Task: estimate the r2SCAN result for Na5N3Cl4 in C2/m, No. 12.
Answer: hole self-trapping energy 0.78 eV and depth of the self-trapped hole's level 1.97 eV

Task: estimate the r2SCAN result for Ca3Mg4Si4 in I4/mmm.
Answer: volume 22.4 Å³/atom

Q: What does BEEF-vdW give for AlCo2Si2 in P-3m1, No. 164?
A: The density is 5.38 g/cm³ and the states at Fermi level is 0.30 per eV per atom.

Task: estimate the r2SCAN result for LaCuBiSb in P4/nmm.
Answer: volume 26.0 Å³/atom

Task: estimate the r2SCAN result for uranium dialuminide in P63/mmc, No. 194.
Answer: largest atomic moment 1.91 μB, magnetisation 0.00 T, size of the spin polarisation at Fermi level 0.0 % and lead of parallel spins over the best other order -47.7 meV per magnetic atom

Task: estimate the PBE result for the (0001) surface of W6Sr2P9 in P-62m, No. 189.
Answer: surface energy 0.64 J/m2

Task: estimate the r2SCAN+rVV10 result for NiTh in Pnma, No. 62.
Answer: calculated band gap 0.00 eV

Q: What does HSE06 give for cubic perovskite strontium lithium hydride?
A: The calculated least direct gap is 3.95 eV.

Q: What does r2SCAN give for PtZnSi in P4/nmm?
A: The volume is 16.4 Å³/atom.

Task: estimate the r2SCAN result for ZrBa3O5 in P4/mmm, No. 123.
Answer: formation energy -3.23 eV/atom

Task: estimate the r2SCAN result for Na3SbO3 in I-43m, No. 217.
Answer: magnetic moment 0.00 μB/atom

Task: estimate the r2SCAN result for the (110) surface of CoTa2 in I4/mcm, No. 140 (without spin polarization).
Answer: surface energy 3.01 J/m2